When Mg2Zn2S3Se (P3m1) is calculated with PET-OMat-S (machine-learned potential), the atomic volume is 22.5 Å³ per atom.

When CaCl2-type calcium bromide (Pnnm) (ε_biax = +2.4% in the (100) plane) is calculated with vdW-DF-cx, the CBM effective mass is 0.80 m_e.

When TiW2Ta2 (Cm) (under uniaxial strain of -1.2% in the [001] direction) is calculated with PBE, the theoretical bandgap energy is 0.00 eV.

When TiReS3Te (P3m1) is calculated with PBE, the DOS within ~0.2 eV of EF is 0.839 states/eV per atom.

We ran PET-OMat-S (machine-learned potential) on Co2PtRh (Cmmm) and found that its VRH shear modulus G is 103.2 GPa, its Young's modulus (Voigt–Reuss–Hill average) is 219.2 GPa, its Poisson's ratio (Voigt–Reuss–Hill average) is 0.062, its aggregate compressional wave velocity VP is 4.081 km s⁻¹, its transverse elastic wave velocity in the polycrystal is 2.789 km s⁻¹ and its Debye characteristic temperature from elastic data is 384.6 K.

When GaBN2 (R3m) is calculated with MS2, the CBM effective mass is 0.44 m_e.

When SrAl2HfO6 (R32) is calculated with MACE-MPA-0 (machine-learned potential), the wavenumber of the lowest-lying optical phonon at the Brillouin zone centre (negative if imaginary) is -227.2 cm⁻¹.

When CdFeNiO4 (Cmcm) is calculated with r2SCAN, the maximum local spin moment is 3.860 μ_B.